LiSi2N3 [#36]
functional: r2SCAN meta-GGA
cell volume per atom: 10 Å3/atom

BaGeAs2 [#122]
functional: r²SCAN+rVV10, harmonic
minimum optical phonon frequency at q = 0 (r2SCAN, imaginary given as negative): 62 cm⁻¹
maximum Γ-point phonon frequency ω_max (r²SCAN, no non-analytic term correction): 268 cm⁻¹
lowest r2SCAN phonon frequency at zone-boundary points q = G/2 (negative if imaginary): 12 cm⁻¹
frequency of the most unstable phonon mode from r2SCAN (negative, or 0 if all modes are stable): 0 cm⁻¹
highest phonon frequency calculated with r2SCAN: 284 cm⁻¹
average phonon frequency ⟨ω⟩ calculated with r2SCAN: 136 cm⁻¹

lanthanum oxyiodide [#129]
functional: r2SCAN meta-GGA
magnetic moment: 0.0 μB per atom

CaPb4Se5 [I4/m], (130) surface
functional: r²SCAN+rVV10
γ_surf: 0.4 J m-2

Ni2MnCl6 [#164]
functional: r²SCAN+U+rVV10
computed minimum direct energy gap: 2.65 eV

Pb3Lu2O6 [#167], wavelength: 193
functional: HSE06 hybrid DFT
HSE06 refractive index at 193 nm: 2.40
Δn at 193 nm (HSE06 bands): 0.186

Ba8Pd3Pt2 [C2/m]
functional: r2SCAN meta-GGA
bulk elastic modulus: 19 GPa

α2-Ti3Ga, (10-10) facet
functional: r2SCAN meta-GGA
vacuum work function: 4.1 eV

TiRu2Be [#225]
functional: r2SCAN meta-GGA
ρ_calc: 8.48 g/cm^3
ΔE vs. competing phases: 168 meV/atom
cohesive energy Ec: 5.70 eV/atom
Fermi-level density of states: 1.13 per eV per atom

AgCdAuGeTe4 [#82], (211) facet
functional: r2SCAN meta-GGA
γ_surf: 0.3 J m-2

Ag2Hg2GeO4 [#23]
functional: HSEsol
ΔEf: -0.7 eV/atom

LuTiTaO6 [#33], (001) facet
functional: r2SCAN meta-GGA
γ_surf: 1.4 J m-2